compound & symmetry & system & method & average outward breathing displacement of the defect's nearest neighbours [Å] & maximum host-atom displacement Δr$_{max}$ [Å] \\
\hline
triclinic Au11 Cu1 Sr1 & #2 & V$_{Au}^{×}$ (next to 9 Au and 1 Cu), 26-atom cell & r2SCAN & -0.068 & 0.564 \\
tetragonal Ba1 In3 Pt1 & #129 & V$_{In}^{×}$ (next to 4 Pt), 30-atom cell & r2SCAN & 0.091 & 0.157 \\
Ca2YAl9 & R-3m & neutral Ca-on-Al antisite (site 2 of 3), 48-atom cell & r2SCAN & 0.146 & 0.173 \\
Cd3Zn3SSe5 & P1 & neutral Se vacancy (site 2 of 5), 24-atom cell & HSE06 & -0.107 & 0.852 \\
orthorhombic Al3 As4 In3 Sb2 & #21 & V$_{Sb}^{×}$, 24-atom cell & PBEsol & -0.195 & 0.605 \\
monoclinic Al4 Ga4 N1 P7 & #8 & V$_{P}^{×}$ (site 3 of 7), 32-atom cell & r2SCAN & -0.118 & 0.457 \\
SnGe4Se3Te2 & P1 & neutral Ge-on-Te antisite (3-fold site), 30-atom cell & PBEsol & -0.280 & 0.289 \\
hexagonal Bi1 N2 Sc4 Sn1 & #187 & Bi$_{Sn}^{×}$, 32-atom cell & r2SCAN & 0.010 & 0.023 \\
HfNbRh6 & P4/mmm & neutral Hf vacancy, 32-atom cell & r2SCAN & -0.047 & 0.065 \\
Ti2ZnAl & P4/mmm & neutral Ti vacancy, 32-atom cell & r2SCAN & -0.030 & 0.058 \\
Sn4Ge9Si3 & P1 & neutral Ge vacancy (site 3 of 9), 32-atom cell & r2SCAN & -0.232 & 0.542 \\
cubic Si1 Ti3 & #223 & V$_{Ti}^{×}$, 32-atom cell & r2SCAN & -0.010 & 0.350 \\
Ta5C2N3 & Cm & neutral C vacancy (site 1 of 2), 30-atom cell & r2SCAN & 0.032 & 0.044 \\
hexagonal Au2 In1 Sb1 & #187 & In$_{Sb}^{×}$, 32-atom cell & r2SCAN & -0.007 & 0.034 \\
rhombohedral Bi3 Si1 Te4 Y8 & #166 & Y$_{Te}^{×}$ (site 1 of 2), 32-atom cell & r2SCAN & 0.169 & 0.373 \\
monoclinic Br4 O1 Tl1 W1 & #12 & V$_{Br}^{×}$ (site 2 of 2), 28-atom cell & r²SCAN+rVV10 & 0.341 & 0.341 \\
CaSc4Se5 & C2/m & neutral Ca-on-Sc antisite (site 1 of 2), 30-atom cell & PBEsol & 0.083 & 0.130 \\
orthorhombic Ga3 In3 S8 & #44 & V$_{S}^{×}$ (site 4 of 4), 28-atom cell & r2SCAN & -0.390 & 0.723 \\
triclinic Ba2 Sb3 Sn2 & #2 & Sn$_{Sb}^{×}$ (site 2 of 3), 28-atom cell & PBEsol & -0.096 & 0.156 \\
orthorhombic Ga3 Sn1 V12 & #47 & neutral antisite vanadium on the Ga sublattice (site 2 of 2), 32-atom cell & r2SCAN & -0.022 & 0.060 \\
Co5CuAl6 & Cmmm & neutral Co vacancy (site 2 of 3), 36-atom cell & PBEsol & -0.086 & 0.111 \\
monoclinic Cd2 Mg1 Se4 Zn1 & #6 & V$_{Zn}^{×}$, 32-atom cell & r2SCAN & -0.008 & 0.208 \\
monoclinic Co2 Ni3 Pd3 & #8 & V$_{Pd}^{×}$ (next to 2 Co, 6 Ni and 4 Pd), 24-atom cell & r2SCAN & -0.063 & 0.116 \\
cubic Au1 Ca1 Cu4 & #216 & Ca$_{Au}^{×}$, 24-atom cell & r2SCAN & 0.043 & 0.109 \\
hexagonal Ni2 Sn3 & #194 & V$_{Sn}^{×}$ (10-fold site), 30-atom cell & r2SCAN & -0.060 & 0.232 \\
monoclinic Se7 Ta2 Te1 W2 & #6 & V$_{W}^{×}$ (next to 4 Se and 2 Te), 24-atom cell & r²SCAN+rVV10 & 0.043 & 0.344 \\
CaMg2AsSb & P3m1 & neutral Sb vacancy, 45-atom cell & r2SCAN & -0.070 & 0.396 \\
hexagonal P3 Sc4 Te1 & #194 & V$_{Sc}^{×}$ (3-fold site), 48-atom cell & r2SCAN & 0.036 & 0.103 \\
hexagonal Co3 Ni1 & #194 & V$_{Co}^{×}$, 24-atom cell & r2SCAN & -0.019 & 0.052 \\
orthorhombic Cu1 P1 Zr2 & #38 & V$_{Zr}^{×}$ (next to 4 Cu and 3 P), 28-atom cell & r2SCAN & -0.167 & 0.399 \\
monoclinic As1 B7 P4 Sb2 & #8 & V$_{B}^{×}$ (site 7 of 7), 42-atom cell & r2SCAN & -0.069 & 0.314 \\
NbMo2Si6 & C222 & neutral Nb-on-Mo antisite, 36-atom cell & r2SCAN & 0.020 & 0.030 \\